compound & symmetry & system & functional & remark & result \\
\hline
hydroxylated Al$_2$O$_3$(0001) of the α phase, with 5.1 terminal and 5.1 bridging OH groups per nm² & - & reaction O-H* + AlCl3 → O-AlCl2* + HCl (first ligand exchange), 1.37 nm² supercell & r2SCAN+rVV10 & includes a rearrangement of the surface; other bonds change too & zero-point vibrational energy (ZPVE) correction to the adsorption energy prior to reaction 0.10 eV \\
In$_2$O$_3$ (amorphous) & - & O atom (bonded to 4 In; 3.87 Å from the defect) at interstitial H (charge -1; as a hydroxyl; nearest metals In at 2.5 Å, In at 2.6 Å, In at 2.7 Å, In at 2.8 Å and In at 2.9 Å) & LAK on r2SCAN geometries & such values missed their lab check; a learned potential made the glass; it may ionize in a larger cell; metals trap two of the electrons, and in HSE06 such forms are almost never as stable as charge +1; includes a lasting rearrangement of the glass & ¹⁷O NMR quadrupolar coupling parameter C_Q 1.90 MHz \\
amorphous ternary oxide containing indium and zinc in a mole ratio of 1 to 5 & - & H atom (neighbours Zn at 1.63 Å (which has 3 O), In at 2.09 Å (4 O); nearest O at 2.82 and 2.85 Å) at an O vacancy holding two H (charge 0; as two H on metals; the missing O was bonded to 2 In and 2 Zn; nearest metals Zn at 2.1 Å, Zn at 2.1 Å, In at 2.2 Å, In at 2.8 Å and Zn at 3.2 Å) & LAK on r2SCAN geometries & such values missed their lab check, which had only other elements; a learned potential made the glass & ²H quadrupole coupling C_Q (eQV_zz/h) 0.060 MHz; asymmetry parameter η of the electric field gradient tensor 0.25 \\
m-HfO$_2$ & - & $\mathrm{V_{O}}$–$\mathrm{C_{O}}$ center, on O bonded to 4 Hf at 2.20 Å on average and O bonded to 4 Hf at 2.20 Å on average, magnetization 1 μB per cell at charge -1 and 0 μB per cell at charge -2, not the lowest-energy form at charge -1 & HSE06 + one-dimensional multiphonon theory & such values missed their lab check badly, and real capture can be far faster & direct MPE electron capture cross section at 300 K (initial charge -1) 2.7e-17 cm²; direct MPE electron capture cross section at 150 K (initial charge -1) 4.4e-18 cm²; direct MPE electron capture cross section at 450 K (initial charge -1) 6.9e-17 cm²; direct multiphonon rate coefficient for electron capture at T = 300 K into the defect with initial charge q = -1 2.5e-10 cm³/s; thermal activation energy of σ$_n$ near 300 K, electron capture at q = -1 0.06 eV \\
α-phase Ga$_2$O$_3$ (space group R-3c) with 2.08% of the O atoms replaced by H (1.3×10²¹ cm⁻³) & - & periodic dopants in the neutral charge state, lattice vectors of the r2SCAN-relaxed undoped host, spin-orbit effects omitted & TASK on r2SCAN geometries & not checked against measurements & rigid-band E$_F$ − E$_{CBM}$ of the pure host at equal electron concentration 1.208 eV; density of states at the Fermi energy for a rigid-band model of the pristine host with equal electron density 2e+21 per eV per cm³ \\
gaseous AsOF2 & - & name: difluorooxoarsenic & G0W0@ωB97X-D3(BJ)//ωB97X-D3(BJ) & not checked against measurements & electron binding energy of occupied level 13, numbered downward from the highest with degenerate levels taken together 30.2 eV; electron binding energy of occupied level 14, numbered downward from the highest with degenerate levels taken together 31.5 eV; electron binding energy of occupied level 15, numbered downward from the highest with degenerate levels taken together 37.6 eV; electron binding energy of occupied level 16, numbered downward from the highest with degenerate levels taken together 38.3 eV \\
amorphous phase of Ta$_3$N$_5$ & - & reaction Ta-N + NH3 → Ta-NH2 + H-N of one molecule with one Ta-N bond, one scissile bond of 1.97 Å selected for a low-lying transition state, with 5 N around the target Ta and 3 Ta around the leaving N, whose other bonds are at 100° and 135° to it & r2SCAN on r2SCAN+rVV10 geometries & the same calculation in r2SCAN+rVV10 missed its lab check on reaction energies; a learned potential made the glass; other bonds change too; the search is unsure in glasses with a metal; the attacked bond doesn't fully break & ΔE$_r$ with respect to the isolated gas molecule and the empty glass host (exothermic if < 0) 0.11 eV \\
MgO & - & $\mathrm{Tc_{Mg}}$ center, charge +1, spin 1, about D4h symmetry, nucleus: O with 1 Tc at 2.05 Å and 5 Mg at 2.14 to 2.19 Å, 2.05 Å from the atom with the most spin, mean of 2 alike & r2SCAN on HSE06 geometries & - & ¹⁷O NQCC -2.30 MHz; atomic spin population (Voronoi partitioning) 0.111 electrons \\
GaN & - & $\mathrm{Li_{Ga}}$–$\mathrm{In_{Ga}}$ center, defect charge of -2 & r2SCAN & such values missed their lab check & initial-state chemical shift of the nitrogen 1s binding energy for one atom 1.3 Å from the centre of the defect, referenced to the perfect lattice -1.91 eV; initial-state chemical shift of the nitrogen 1s binding energy for one atom 2.3 Å from the centre of the defect, referenced to the perfect lattice -0.93 eV; initial-state chemical shift of the nitrogen 1s binding energy for one atom 2.5 Å from the centre of the defect, referenced to the perfect lattice -1.80 eV; initial-state chemical shift of the nitrogen 1s binding energy for one atom 2.6 Å from the centre of the defect, referenced to the perfect lattice -1.79 eV; initial-state E$_B$(defective) − E$_B$(pristine) for N 1s, averaged over 2 atoms 3.3 Å from the defect center -0.81 eV; initial-state chemical shift of the nitrogen 1s binding energy for one atom 3.4 Å from the centre of the defect, referenced to the perfect lattice -1.85 eV \\
cubic Y2O3 & Ia-3 & Al on Y's site next to interstitial O, charge +1, spin 1/2, on the Y site with 6 O at a mean 2.28 Å, about C1 symmetry, nucleus: Al with 5 O at 1.82 to 2.09 Å, part of the defect, 3.03 Å from the atom with the most spin & HSE06 & this charge is never the stable one; the isotropic part lacks core polarization & smallest-magnitude principal component of A(²⁷Al) -4.03 MHz; intermediate-magnitude principal component of A(²⁷Al) -5.09 MHz; principal ²⁷Al hyperfine coupling of largest magnitude -5.62 MHz \\
reaction Sc(acac)3* → Sc(acac)2* + acac* on Al/Sc-terminated Al3Sc(111) precovered with 3.4 C2H5 per nm² & - & 2.03 nm² cell, acac: acetylacetonate & optB88-vdW//rev-vdW-DF2 & the same calculation in rev-vdW-DF2 missed its lab check on clean surfaces' barriers; the layer rearranges into a higher form than its reference, and a lower one may exist; DFT didn't follow the whole path & activation barrier relative to the adsorbed reactant 0.83 eV \\
p(2×2) asymmetric-dimer phase of clean Si$_{0.5}$Ge$_{0.5}$(100) & - & surface Si atom (bonded to 2 Si and Ge, and to Cl of the adsorbate; 0.7 Å below the adsorbate-free surface's top heavy atom) beside reacted AlMe2Cl (split into CH3AlCl (on Ge and Si) and CH3 (on Si)), surface coverage 0.82 nm⁻² & HSE06 ΔSCF on r2SCAN+rVV10 geometries & its lab check passed, but had no case like this; one random arrangement of the alloy; other products may be lower & Si 2p3/2 binding energy (referenced to the vacuum level of the adsorbate-free surface, calibrated to one measured line) 105.09 eV; Si 2p3/2 chemical shift referenced to the substrate's own Si 2p3/2 line 0.86 eV \\
OH-terminated α-cristobalite SiO$_2$(101) with 4.9 single Si-OH groups per nm² & - & band of the O-H stretch of hydrogen-bonded OH bonded to Si (one mode per cell) at the reacting site after the step O-HfBr3* + H2S → O-HfBr2(SH)* + HBr (earlier: HfBr4 binds at O-H and loses Br as HBr), cell area 1.6 nm² & r2SCAN+rVV10 & not checked against measurements; the product may have lower forms & surface-normal component of the infrared intensity per cell 220 km/mol \\
bare Ir(111) surface & - & O atom (bonded to H and Si, and to Ir of the surface) of intact adsorbed SiMe3(OH), surface coverage 0.98 nm⁻² & r2SCAN ΔSCF on r2SCAN+rVV10 geometries & not checked against measurements & core-level O 1s binding-energy shift (relative to O bonded to H and Si in gaseous SiMe3(OH), after adding the adsorbate-free surface's work function) -0.40 eV; initial-state part of the O 1s shift (relative to O bonded to H and Si in gaseous SiMe3(OH), after adding the adsorbate-free surface's work function) 2.61 eV; final-state (screening) part of the O 1s shift (relative to O bonded to H and Si in gaseous SiMe3(OH), after adding the adsorbate-free surface's work function) -3.01 eV \\
ordered Hf$_{0.5}$Zr$_{0.5}$O$_2$ & Pc & $\mathrm{C_{O}}$ center, polar orthorhombic phase, Hf and Zr in alternate (001) planes, charge +3, at a 4-fold site of O, C1 symmetry, atom: the defect's C, with 2 O, 1 Hf and 2 Zr as neighbours & r2SCAN & - & on-site IFC along the stiffest principal axis (rest of the lattice fixed) 33.2 eV/Å²; middle eigenvalue of the on-site force-constant matrix with all other atoms held fixed 30.2 eV/Å²; on-site force constant along the softest direction (all other atoms fixed) 10.5 eV/Å² \\
amorphous ternary oxide containing indium and zinc in a mole ratio of 1 to 2 & - & O atom (bonded to 2 In and 2 Zn at 1.98 to 2.22 Å) (the higher in coupling of 2 such), melt-quench model no. 7, without defects & HSE06 on r2SCAN geometries & such values missed their lab check; a learned potential made the glass & ¹⁷O NMR quadrupolar coupling parameter C_Q 2.98 MHz \\
*HCN → *CN + *H on the Al/Ru-terminated RuAl(110) facet & - & - & rev-vdW-DF2 & not checked against measurements & Δ$_r$E for separately adsorbed species 0.16 eV \\
gaseous ZnH & - & name: zinc monohydride & binary-encounter-Bethe (BEB) theory on G0W0 levels//ωB97X-D3(BJ) & not checked against measurements & total electron impact ionisation cross-section at 8 eV 0.0370 Å²; total electron impact ionisation cross-section at 10 eV 0.383 Å²; total electron impact ionisation cross-section at 12 eV 0.736 Å²; total electron impact ionisation cross-section at 15 eV 1.37 Å²; total electron impact ionisation cross-section at 20 eV 2.23 Å²; total electron impact ionisation cross-section at 30 eV 3.30 Å² \\
the aqueous reaction H2O + GeF2(OH)(SiH3) → GeF2(OH)2 + SiH4 & - & undissociated molecules at 1 mol/L in pure water, no explicit solvent & r2SCAN-D4/SMD//B3LYP-D4 & checked against only a few measurements & free energy of reaction ΔG$_r$ (T = 25 °C) -9.9 kJ/mol \\
reaction of adsorbed TiBr$_4$ with adsorbed SiI$_3$ to adsorbed TiBr$_3$ and adsorbed SiBrI$_3$ on Si/Ti-terminated C54-TiSi$_2$(131) (axes a < b < c) & - & - & optB88-vdW//rev-vdW-DF2 & the same calculation in rev-vdW-DF2 missed its lab check; a reactant or product has no intact minimum; further bonds break past the saddle & activation energy relative to the separately adsorbed reactants 0.94 eV \\
second transition state in the aqueous cleavage of the Si-Si bond of SiH2F-SiH3 (a cluster model of silicon) by OH⁻ with N(CH3)4⁺ & - & 3 further explicit waters, etchant at 1 mol/L, its parts already together, associative path; at this point: Si-Si breaks and H transfer & ωB97M-V/SMD//B3LYP-D4 & - & Wiberg bond index (WBI) for the Si-Si bond to the departing group 0.16; charge of the central Si in Knizia's intrinsic atomic orbital scheme 1.40 e; charge of the departing Si atom in the intrinsic atomic orbital basis -0.28 e \\
an In dangling bond (backed by two P and one O) with Si in place of the In near the interface of HfO2 on In-terminated InP(001) & - & 1.0 Å into the InP from interface 2, the lower cation-terminated (001) face of InP against HfO2 & r2SCAN & one site in one model; not checked against measurements & passivation reaction energy (negative if exothermic) exchanging atoms with Si and tetragonal In (Fermi level at mid-gap of InP) -0.83 eV \\
amorphous ternary oxide containing indium and gallium in a mole ratio of 1 to 5 & - & Ga atom (bonded to 4 O; 3.92 Å from the defect) at an O vacancy holding one H (charge -1; as H on metal; the missing O was bonded to 3 Ga; nearest metals Ga at 1.7 Å, Ga at 1.8 Å, Ga at 2.2 Å, In at 3.2 Å and Ga at 3.4 Å) & r2SCAN & not checked against measurements; a learned potential made the glass; metals trap two of the electrons, and in HSE06 such forms are almost never as stable as charge +1; without the cell's charged background, about 0.2 eV higher per unit of positive charge; with the core hole its sign may differ & initial-state chemical shift of the Ga 1s binding energy from its mean in the defect-free film 0.11 eV; initial-state contribution to the Ga 1s binding energy shift, referenced to the same atom with no defect present 0.05 eV \\
Si$_{52}$N$_{56}$H$_{16}$ supercell representing Si-rich amorphous SiN:H with 13 at% H & - & reaction Si-H + HBr → Si-Br + H2 of one molecule with one Si-H bond, attacked site SiH_1N_2Si_1, representative 1.48 Å bond, leaving H bound to 1 Si & PBE0-D3(BJ) on r2SCAN+rVV10 geometries & barely checked against measurements; the glass is a bond-switching model; other bonds change too; probably about 0.2 eV too low, to judge by coupled cluster on molecules; the highest of 3 saddles; the molecule is no longer intact at the start; a higher saddle may lie on the way & E$_a$ (from the molecule's lowest state next to the bond) 1.80 eV \\
the reactant complex of the gas-phase oxidative addition W(CO)5 + PH3 → WH(PH2)(CO)5 & - & singlet & ωB97X-D3(BJ) & - & P–H distance (bond broken in the reaction) 1.41 angstrom; Mayer bond order (MBO) of the P–H bond cleaved during the reaction 0.94; separation of the tungsten and phosphorus atoms between which the reaction forms a bond 2.46 angstrom; MBO(W–P) for the bond formed during the reaction 0.80; separation of the tungsten and hydrogen atoms between which the reaction forms a bond 3.38 angstrom; MBO(W–H) for the bond formed during the reaction 0.00 \\
an extra Ni atom in amorphous SiOCN with 11% H & - & charge +1, Fermi level at mid-gap, mean over cells' lowest sites & r2SCAN & not checked against measurements; the glass is a bond-switching model & dissolution energy relative to bulk Ni 2.45 eV; solution energy relative to a free nickel atom -2.14 eV \\
amorphous ternary oxide containing indium and zinc in a mole ratio of 1 to 3 & - & O atom (bonded to 4 Zn; 3.70 Å from the defect) at interstitial H (charge -1; as a hydroxyl; nearest metals In at 2.4 Å, In at 2.5 Å, Zn at 2.6 Å, Zn at 2.8 Å and In at 3.0 Å) & HSE06 on r2SCAN geometries & such values missed their lab check; a learned potential made the glass; it may ionize in a larger cell; metals trap two of the electrons, and in HSE06 such forms are almost never as stable as charge +1 & ¹⁷O NMR quadrupolar coupling parameter C_Q 3.25 MHz \\
V_O defect in amorphous In-Ge oxide, In/Ge = 5/1 & - & site mean, E$_F$ set to the CBM, μ = ½E(O$_2$) & HSE06 & a learned potential made the glass; not checked against measurements & E$_f$ (q = +2) 2.27 eV \\
the gas-phase protolysis Si(CH3)3(N(CH3)2) + HBr → SiBr(CH3)2(N(CH3)2) + CH4 & - & - & r2SCAN-D4//ωB97X-D3(BJ) & the same calculation in ωB97M-V missed its lab check on activation energies & enthalpy of the singlet transition state relative to the separated reactants at 298 K 92.2 kJ/mol \\
Cl-covered Ta(110) at a coverage of 1.1 Cl atoms/nm², starting from the clean surface & - & 0.92 nm² surface cell & r2SCAN+rVV10 & - & number of broken back bonds per cell 0 \\
gaseous GaH(NMe3) & - & name: hydrido(trimethylamine)gallium & binary-encounter-Bethe (BEB) theory on G0W0 levels//ωB97X-D3(BJ) & not checked against measurements & total electron impact ionisation cross-section at 50 eV 15.2 Å²; total electron impact ionisation cross-section at 70 eV 15.9 Å²; total electron impact ionisation cross-section at 100 eV 15.3 Å²; total electron impact ionisation cross-section at 200 eV 12.1 Å²; total electron impact ionisation cross-section at 500 eV 7.29 Å²; total electron impact ionisation cross-section at 1000 eV 4.51 Å² \\
Si(110):H (1 H per top Si) & - & etch step (*Si)(*SiH)2Si• + SF6(g) → (*Si)(*SiH)2SiF + SF5(g) (the dangling bond taking F from SF6), 1.25 nm² surface cell & rev-vdW-DF2//r2SCAN+rVV10 & r2SCAN+rVV10 missed its lab check on barriers; semilocal DFT tends to lower or remove radicals' barriers & E$_{act}$ (adsorbed reactants → TS) 0.01 eV; transition state energy E$_{TS}$ referenced to the free reactants -0.17 eV; reverse barrier from the adsorbed products 1.76 eV; overall activation barrier including desorption (largest uphill energy difference from any state to a later one) 0.28 eV \\